We ran LAK on r²SCAN geometries on an O atom (neighbours Ga at 1.88 Å (which has 3 O), In at 2.10 Å (6 O), In at 2.24 Å (6 O); 3.44 Å from the defect) at an O vacancy (charge +1; the missing O was bonded to 1 In, 1 Ga and 1 Zn; nearest metals Ga at 1.9 Å, Zn at 2.0 Å, In at 2.9 Å, Ga at 3.1 Å and Ga at 3.2 Å) in amorphous In-Ga-Zn-O (In:Ga:Zn = 1:2:1) (remark: not checked against measurements; a learned potential made the glass; this form is never the stable one in HSE06) and found that its ¹⁷O a$_{iso}$ is -55.0 MHz, its smallest-magnitude principal value of the ¹⁷O hyperfine tensor is -41.5 MHz, its principal value of A(¹⁷O) with the second-largest magnitude is -42.1 MHz and its largest-magnitude principal component of the oxygen-17 hyperfine interaction is -81.4 MHz.
We ran RPBE//rev-vdW-DF2 on the reaction C6H6* → cyclo[CCHCHCHCHCH]* + H* on Ru(10-11) (remark: not checked against measurements) and found that its reaction energy with each species adsorbed separately is -0.03 eV.
We ran PBEsol on a vanadium-for-Ru substitution in B2 AlRu (remark: not checked against measurements) and found that its change in defect formation energy at -1.5% volumetric strain under hydrostatic deformation is 40 meV, its change in defect formation energy at +1.5% volumetric strain under hydrostatic deformation is -41 meV, its strain-induced change in formation energy, (001) biaxial strain of -2% is 28 meV, its strain-induced change in formation energy, (001) biaxial strain of +2% is -85 meV, its strain-induced shift in formation energy, uniaxial stress along [100], ε = -1% is 7 meV and its strain-induced shift in formation energy, uniaxial stress along [100], ε = +1% is -13 meV.
We ran r²SCAN + T-matrix and Boltzmann transport on interstitial H in BN (F-43m) (charge -1, no free-carrier scattering, 1e20 defects/cm³) (remark: this method missed its lab check on dopants that give free carriers; the defect's scattering is probably a little low) and found that its drop in κ$_{lat}$ at T = 300 K is 48 % and its additional thermal resistivity at 300 K is 1.1 m K/kW.
When the gas-phase reaction AsH2Ph → AsH + C6H6 is calculated with ωB97M-V//PBE0-D3(BJ) (remark: not checked against measurements), the ΔH$_{rxn}$ at 298 K is 120.0 kJ/mol, the G(products) − G(reactants) at 298 K and 1 bar is 83 kJ/mol, the G(products) − G(reactants) at 500 K and 1 bar is 57 kJ/mol and the G(products) − G(reactants) at 700 K and 1 bar is 32 kJ/mol.
We ran scalar-relativistic LDA on the isolated neutral Fe–Y diatomic system (head-on approach along the lowest potential curve found, at the stated c.m. energy) (remark: not checked against measurements) and found that its turning-point distance for a collision energy of 1000 eV is 0.585 Å and its turning-point distance for a collision energy of 3000 eV is 0.4061 Å.
When gaseous InMe3 (name: trimethylindium (TMIn)) is calculated with ωB97M-V//ωB97X-D3(BJ), the In 5p character of the added electron's orbital in the geometry-optimised anion is 51 %, the In 5s character of the added electron's orbital in the geometry-optimised anion is 19 %, the C 2p character of the added electron's orbital in the geometry-optimised anion is 9 %, the H 1s character of the added electron's orbital in the geometry-optimised anion is 6 %, the C 2s character of the added electron's orbital in the geometry-optimised anion is 4 % and the fraction of the excess-electron orbital not spanned by the occupied free-atom shells at the anion equilibrium geometry is 11 %.
We ran r²SCAN-D4//ωB97X-D3(BJ) on gaseous CoCl (name: cobalt monochloride) (remark: not checked against measurements; not a one-electron transition, so may not be a spectrum's first strong band) and found that its vertical IP is 8.72 eV.
When the reaction O-H* + Ru(C6H6)(chd) → O-Ru(C6H6)(chd·H)* (Ru(C6H6)(chd) = (benzene)(1,3-cyclohexadiene)ruthenium) at a full inhibitor layer of bis(dimethylamino)dimethylsilane (bound by SiMe2(NMe2)2 + H* → SiC4H12N* + C2H7N; 0.7 per nm²) on SiOCH, modeled as methylated amorphous SiO$_{2}$ with 2.8 Si-CH$_{3}$ and 1.4 OH per nm² (1.45 nm² supercell, gas pressure 10 Pa) is calculated with transition-state theory on r²SCAN+rVV10 (remark: not checked against measurements; a spectator ligand has slipped on or left its metal; one patch of a glass that a learned potential made; the slab may have a lower form; with estimated vibrations), the Arrhenius activation energy of the reaction from the adsorbed state at 250 °C is 2.16 eV, the log10 A (s⁻¹), reaction from the adsorbed state, 250 °C is 11.5, the log10 of the forward rate constant from the adsorbed state (s⁻¹) at 250 °C is -9.3, the log10 of the backward rate constant (s⁻¹) at 250 °C is -2.5 and the log10 of the reaction probability per impingement at T = 250 °C is -21.8.
We ran binary-encounter-Bethe (BEB) theory on Hartree-Fock orbitals with an ωB97M-V threshold on gaseous RhCl(PF3) (name: chloro(trifluorophosphine)rhodium) (remark: not checked against measurements; Hartree-Fock's electronic state may differ from DFT's; a ground state's spin is unsure) and found that its σ$_{max}$ (total electron-impact ionization) is 12.9 Å² and its energy of the electron-impact ionisation cross-section maximum is 90 eV.
We ran r²SCAN+rVV10+SOC on S replacing one Ge atom in isolated 1L puckered GeS (remark: one charge is never the lowest in HSE06 (negative U); an unsure charge correction; such values missed their lab check) and found that its (-/2-) thermodynamic transition level above the valence band edge is 1.44 eV, its (-/2-) thermodynamic transition level below the conduction band edge is 0.52 eV and its ε(-1/-2) vs. vacuum is -3.90 eV.
When the complex formed by an Al-for-Hf substitution and a F-for-O substitution in ferroelectric orthorhombic HfO$_{2}$ (lowest-energy configuration for each charge state) is calculated with HSE06 (remark: not checked against measurements), the shift of the defect formation energy on -1.5% hydrostatic volume change, q = -2, Fermi level pinned at the valence band maximum is -56 meV, the shift of the defect formation energy on +1.5% hydrostatic volume change, q = -2, Fermi level pinned at the valence band maximum is 52 meV, the formation enthalpy change of the defect in charge state -2 with -2% equibiaxial strain in the (001) plane, Fermi energy at the valence-band edge is -91 meV, the formation enthalpy change of the defect in charge state -2 with +2% equibiaxial strain in the (001) plane, Fermi energy at the valence-band edge is -63 meV, the ΔE^f (q = -2, E$_{F}$ = E$_{v}$, σ ∥ [100], ε = -1%) is -38 meV and the ΔE^f (q = -2, E$_{F}$ = E$_{v}$, σ ∥ [100], ε = +1%) is 24 meV.
We ran scalar-relativistic r²SCAN on the isolated neutral B–Te diatomic system (lowest electronic state found, unrestricted calculation) and found that its ⟨S²⟩ at 1.6 Å is 0.77 and its ⟨S²⟩ at 1.8 Å is 0.78.
We ran a collision-limit estimate on PBE0-D3(BJ) on the gas-phase reaction NH2Br → NHBr + H (remark: not checked against measurements) and found that its log10 of an upper bound on the high-pressure rate constant in s⁻¹ at 200 °C is -24.8, its log10 of an upper bound on the high-pressure rate constant in s⁻¹ at 300 °C is -17.5 and its log10 of an upper bound on the high-pressure rate constant in s⁻¹ at 400 °C is -12.4.
When CHC(C)O on the (111) surface of copper is calculated with rev-vdW-DF2, the net charge of the adsorbed species by Bader analysis is -1.04 e, the ΔΦ (after minus before adsorption) at one adsorbate per 0.9 nm² is 0.91 eV and the highest harmonic vibrational frequency of the adsorbate is 2900 cm-1.
We ran RPBE on rescaled rev-vdW-DF2 geometries on C_Ti in Ti(0001) (site depth 2.2 Å) (remark: the same calculation in rev-vdW-DF2 missed its lab check on pure metals; magnetic, but relaxed without spin; a whole plane shifted sideways, so it may depend on the slab's size; metastable, as a structure with a displaced host atom lies over 1 eV lower) and found that its C-on-Ti formation energy E$_{form}$ (chemical potentials: gas-phase CH$_{4}$ − 2 H$_{2}$ for C, elemental solid for Ti) is 2.39 eV.
We ran B3LYP-D4/C-PCM on the first intermediate in the aqueous cleavage of the Si-Si bond of Si(OSiH3)(SiH3)(OH)-SiH3 (a cluster model of silicon with oxygen) by OH⁻ (3 further explicit waters, etchant at 1 mol/L, associative path; at this point: adduct) and found that its d(Si–Si) for the bond to the leaving group is 2.359 Å.
We ran r²SCAN+rVV10 on trimethylindium adsorbed on bare TiN(100) surface (1.16 nm² of surface per supercell) and found that its μ$_{cell}$(after adsorption) − μ$_{cell}$(before adsorption), positive for the positive end outward is -0.12 e Å, its work-function shift on adsorption is 0.17 eV, its shift in the adsorption energy due to zero-point vibrations is 0.04 eV and its ΔS$_{ads}$ (harmonic, 250 °C, 1 bar) is -193 J/(mol K).
We ran r²SCAN-D4//ωB97X-D3(BJ) on dissociative electron attachment to gas-phase SnF$_{2}$Cl yielding F⁻ and SnFCl (remark: not checked against measurements) and found that its thermodynamic threshold energy at 0 K is -0.35 eV.
We ran optB88-vdW//rev-vdW-DF2 on Mo(NH$_{3}$)(CO)$_{4}$ on Mo/N-terminated β-Mo$_{2}$N(001) (remark: the same calculation in rev-vdW-DF2 missed its lab check) and found that its formation energy relative to Mo(s), CH$_{4}$(g), H$_{2}$O(g), NH$_{3}$(g) and H$_{2}$(g) is 3.07 eV.
We ran RPBE on rescaled r²SCAN geometries on an unsupported 1.78-nm-thick nanosheet with (111) faces, made of Ir (Fm$\bar{3}$m, #225) (number of atomic layers N = 8) (remark: not checked against measurements) and found that its energy per atom relative to the bulk crystal at 0 K is 0.211 eV per atom and its excess energy per unit nominal surface area at 0 K is 2.07 J m⁻².
When an In atom (bonded to 6 O at 2.10 to 2.55 Å) in amorphous InGaZnO$_{4}$ with a low mass density of 5.53 g cm⁻³ (sample 1, generated by quenching, no defect introduced) is calculated with LAK on r²SCAN geometries (remark: such values missed their lab check, which had only other elements; a learned potential made the glass), the ¹¹⁵In quadrupolar coupling constant C_Q is 226 MHz.
When the complex formed by H in an interstitial position and O in an interstitial position in diamond cubic Si (Fd$\bar{3}$m, #227) (charge -1, Cs symmetry, local vibrational mode: the 3rd highest of 5, a bend or wag of H across its bond to Si) is calculated with r²SCAN (remark: less sure, as it changed much in a smaller cell), the Δω$_{harm}$ (H→D at the defect) is -230.2 cm-1 and the harmonic H/D frequency ratio with the defect's H replaced by D is 1.388.
We ran r²SCAN+rVV10 on a shorted capacitor of monoclinic (P21/c) Hf0.5Zr0.5O2 (001) between Si-ended CoSi2(001) electrodes (8 cation planes thick, ordered alloy, clamped to the polar phase's lattice, twofold axis a along the polar phase's long axis, fluorite-type CoSi2 strained to fit the film, abrupt single-domain model, at the narrower of its two interfaces) (remark: not checked against measurements; the electrode is strained by up to 5.1%) and found that its areal density of O(film)–Si(electrode) contacts is 7.6 per nm², its minimum distance between O in the film and Si in the electrode is 1.71 Å, its average O(film)–Si(electrode) contact distance is 1.73 Å, its areal density of Hf(film)–Si(electrode) contacts is 15.1 per nm², its minimum distance between Hf in the film and Si in the electrode is 2.98 Å and its average Hf(film)–Si(electrode) contact distance is 3.09 Å.